Simulation summary

formula	system	functional	remark	C_Q (e²qQ/h) of ¹¹⁵In [MHz]	η (EFG)
a-InGaZnO$_{4}$	In atom (neighbours O at 1.99, 2.04, 2.06 and 2.14 Å; nearest metal Zn at 3.09 Å; 2.47 Å from the defect) at an O vacancy (charge +2; the missing O was bonded to 2 In and 1 Ga; nearest metals In at 2.3 Å, In at 2.5 Å, Ga at 3.0 Å, In at 3.2 Å and Ga at 3.4 Å)	HSE06 on r²SCAN geometries	such values missed their lab check, which had only other elements; a learned potential made the glass	346	0.69